Computed values

| crystal | space group | method | result |
|---|---|---|---|
| LaTe2O5Br | I4/mmm | r²SCAN+rVV10 | occupation n_5d per La atom 1.1; centre of gravity of the occupied La 5d states with respect to the top of the valence band -3.33 eV; occupation n_4f per La atom 0.2; centre of gravity of the occupied La 4f states with respect to the top of the valence band -2.30 eV; occupation n_5s per Te atom 1.5; centre of gravity of the occupied Te 5s states with respect to the top of the valence band -8.84 eV |
| Zr2GeSiTe2 | P-4m2, tetragonal | r²SCAN+rVV10 | occupation n_5s per Te atom 1.7; E_F-referenced center of mass of the occupied Te 5s partial DOS -11.58 eV; occupation n_5p per Te atom 4.4; E_F-referenced center of mass of the occupied Te 5p partial DOS -3.18 eV |
| EuNiAl4Si2 | P4/mmm, tetragonal | r²SCAN | occupation n_3p per Al atom 2.1; E_F-referenced center of mass of the occupied Al 3p partial DOS -4.38 eV; occupation n_3p per Si atom 2.9; E_F-referenced center of mass of the occupied Si 3p partial DOS -4.08 eV |
| CoV3(PO4)6 | P1 | r²SCAN+U | occupation n_3d per Co atom 6.7; centre of gravity of the occupied Co 3d states with respect to the top of the valence band -4.70 eV; occupation n_3d per V atom 2.8; centre of gravity of the occupied V 3d states with respect to the top of the valence band -4.41 eV; occupation n_3p per P atom 1.0; centre of gravity of the occupied P 3p states with respect to the top of the valence band -5.24 eV |
| La2FeIn8 | P4/mmm, tetragonal | r²SCAN | occupation n_5d per La atom 2.5; E_F-referenced center of mass of the occupied La 5d partial DOS -2.22 eV; occupation n_4f per La atom 0.1; E_F-referenced center of mass of the occupied La 4f partial DOS -1.23 eV; occupation n_3d per Fe atom 6.7; E_F-referenced center of mass of the occupied Fe 3d partial DOS -2.62 eV |
| C4H10CdCl4F6N2 | C2/c, monoclinic | r²SCAN+rVV10 | occupation n_2p per N atom 3.9; centre of gravity of the occupied N 2p states with respect to the top of the valence band -7.39 eV; occupation n_1s per H atom 0.5; centre of gravity of the occupied H 1s states with respect to the top of the valence band -6.29 eV; occupation n_4d per Cd atom 10; centre of gravity of the occupied Cd 4d states with respect to the top of the valence band -6.32 eV |
| Ba2Zn4Ga | P21/m | r²SCAN | occupation n_5p per Ba atom 6.0; E_F-referenced center of mass of the occupied Ba 5p partial DOS -14.02 eV; occupation n_3d per Zn atom 10; E_F-referenced center of mass of the occupied Zn 3d partial DOS -7.41 eV; occupation n_4s per Ga atom 1.7; E_F-referenced center of mass of the occupied Ga 4s partial DOS -5.94 eV |
| Ti8AlSn2 | C2/m | r²SCAN | occupation n_3d per Ti atom 2.9; E_F-referenced center of mass of the occupied Ti 3d partial DOS -1.33 eV; occupation n_3p per Al atom 2.7; E_F-referenced center of mass of the occupied Al 3p partial DOS -2.49 eV; occupation n_5s per Sn atom 1.4; E_F-referenced center of mass of the occupied Sn 5s partial DOS -8.19 eV |
| Au2BiP2 | Cmcm, orthorhombic | r²SCAN | occupation n_3p per P atom 3.5; E_F-referenced center of mass of the occupied P 3p partial DOS -5.25 eV |
| UCuGa | P6_3/mmc, hexagonal | r²SCAN | occupation n_6d per U atom 3.0; E_F-referenced center of mass of the occupied U 6d partial DOS -3.10 eV; occupation n_5f per U atom 3.0; E_F-referenced center of mass of the occupied U 5f partial DOS -0.92 eV; occupation n_3d per Cu atom 9.6; E_F-referenced center of mass of the occupied Cu 3d partial DOS -3.42 eV |
| Cu3Sn | R-3m, rhombohedral | r²SCAN | occupation n_3d per Cu atom 9.8; E_F-referenced center of mass of the occupied Cu 3d partial DOS -3.04 eV; occupation n_5s per Sn atom 1.6; E_F-referenced center of mass of the occupied Sn 5s partial DOS -7.01 eV; occupation n_5p per Sn atom 2.9; E_F-referenced center of mass of the occupied Sn 5p partial DOS -3.92 eV |
| Y10Ge3Si3 | P-62m, hexagonal | r²SCAN | occupation n_3p per Si atom 3.2; E_F-referenced center of mass of the occupied Si 3p partial DOS -2.12 eV |